Compound  Space group  System  Method  Remark  N(E) within ~0.4 eV of E_F [states/eV per atom]
L12 YAl3  Pm-3m  Pb substituting for Al (Pb_Al), 1 in 24  PBE  -  0.348
intermetallic TiNb3Li4  R-3m  Cu substituting for Li (Cu_Li) (site 1 of 2), under -1% of biaxial strain in the (111) plane, 1 in 16  r2SCAN  -  0.605
TaWS3Te  P3m1  -  r2SCAN+rVV10  doubtful  0.365
Ta2Hf2CN3  P-6m2  -  r2SCAN  -  0.295
Sr3Ca3Au2Zn2  Amm2  -  PBEsol  -  0.721
AuZn  P63/mmc  -  PBEsol  doubtful: the k-mesh, or the interpolation on it, may be too coarse  0.287
ordered TiSTe0.75Se0.25  -  two-dimensional crystal  PBE  -  0.621
indium gallium bromide (In3GaBr3)  Pm-3m  -  LAK  doubtful  0.234
lanthanum yttrium phosphide (LaY3P4)  I4/mmm  neutral La-on-Y antisite (La_Y) (site 1 of 2), 32-atom cell  vdW-DF-C09  -  0.137
TaSSe  P6_3mc  neutral S vacancy (V_S), 24-atom cell  rev-vdW-DF2  -  0.504
NiSbS  P2_13  neutral Sb-on-S antisite (Sb_S), 24-atom cell  LDA  -  0.448
Mn5Si3-type Y5Si3  -  Bi substituting for Si (Bi_Si), 8.33% Bi  r2SCAN  -  0.566